Computed values

quartz (SiO2) (P3221, trigonal), zirconium replacing silicon paired with an oxygen interstitial, most stable geometry for each charge state
functional: DD-r2SCAN
remark: the supercell may bias an open shell's anisotropy; not checked against measurements
sensitivity of the defect formation energy to biaxial tensile strain in the (001) plane, charge state -1, electron chemical potential at the VBM: -136 meV/%
minimum ∂E_form/∂ε over orientations, uniaxial tension along [100] with lateral relaxation, charge state -1, Fermi level at Ev: -106 meV/%
strain coefficient of the formation energy (tension positive) for uniaxial loading along [100] with free lateral relaxation, most positive over orientations, charge -1, Fermi level at EV: -4 meV/%

beta-Ga2O3 (C2/m), Fe on Ga's site next to interstitial Li, in its lowest form at each charge
functional: DD-r2SCAN
remark: the supercell may bias an open shell's anisotropy; not checked against measurements
sensitivity of the defect formation energy to biaxial tensile strain in the (001) plane, charge state +1, electron chemical potential at the VBM: -186 meV/%
linear coefficient of E_f(ε) for uniaxial stress in the [100] direction, ε > 0 in tension, charge state +1, εF at the VBM: -109 meV/%

monoclinic ZrO2, carbon replacing oxygen paired with magnesium replacing zirconium, most stable geometry for each charge state
functional: DD-r2SCAN
remark: the supercell may bias an open shell's anisotropy; not checked against measurements
slope of the defect formation energy versus biaxial strain in the (001) plane (tensile positive) for charge state 0: 4 meV/%
strain derivative of the defect formation energy under uniaxial tension along [100], charge state 0: -79 meV/%

HfO2 (Pca21, orthorhombic), aluminum replacing hafnium paired with tantalum replacing hafnium, most stable geometry for each charge state
functional: HSE
remark: the supercell may bias an open shell's anisotropy; not checked against measurements
sensitivity of the defect formation energy to biaxial tensile strain in the (001) plane, charge state -1, electron chemical potential at the VBM: 65 meV/%
linear coefficient of E_f(ε) for uniaxial stress in the [100] direction, ε > 0 in tension, charge state -1, εF at the VBM: 10 meV/%

rhombohedral LaAlO3, strontium replacing lanthanum, most stable geometry for each charge state
functional: HSE
remark: rough, as the host's stress is far from linear; the supercell may bias an open shell's anisotropy; not checked against measurements
slope of the defect formation energy versus biaxial strain in the (001) plane (tensile positive) for charge state 0: -18 meV/%
strain sensitivity of the defect formation energy under [100] uniaxial tensile stress, signed minimum over orientations (q = 0): -26 meV/%
strain derivative of the defect formation energy for uniaxial stress along [100] (tensile strain positive), charge state 0, maximum over defect orientations: 12 meV/%

α-Al2O3 (R-3c, rhombohedral), platinum replacing aluminum, most stable geometry for each charge state
functional: DD-r2SCAN
remark: the supercell may bias an open shell's anisotropy; not checked against measurements
slope of the defect formation energy versus biaxial strain in the (001) plane (tensile positive) for charge state 0: -248 meV/%
strain sensitivity of the defect formation energy under [100] uniaxial tensile stress, signed minimum over orientations (q = 0): -122 meV/%
strain derivative of the defect formation energy for uniaxial stress along [100] (tensile strain positive), charge state 0, maximum over defect orientations: -53 meV/%

C-type Y2O3, fluorine replacing oxygen paired with hafnium replacing yttrium, most stable geometry for each charge state
functional: HSE
remark: the supercell may bias an open shell's anisotropy; not checked against measurements
biaxial strain coefficient of the defect formation energy ((001) plane, tensile positive), lowest value over all orientations, charge state -1, Fermi energy at the valence-band edge: -56 meV/%
largest (most positive) strain derivative of the formation energy among defect orientations, (001) biaxial tension, charge state -1, Fermi level at the valence band maximum: -17 meV/%
minimum ∂E_form/∂ε over orientations, uniaxial tension along [110] with lateral relaxation, charge state -1, Fermi level at Ev: -47 meV/%
strain coefficient of the formation energy (tension positive) for uniaxial loading along [110] with free lateral relaxation, most positive over orientations, charge -1, Fermi level at EV: 29 meV/%

rutile GeO2 (P42/mnm), Ga on Ge's site next to Ga on Ge's site, in its lowest form at each charge
functional: DD-r2SCAN
remark: the supercell may bias an open shell's anisotropy; not checked against measurements
sensitivity of the defect formation energy to biaxial tensile strain in the (001) plane, charge state -1, electron chemical potential at the VBM: -126 meV/%
linear coefficient of E_f(ε) for uniaxial stress in the [100] direction, ε > 0 in tension, charge state -1, εF at the VBM: -33 meV/%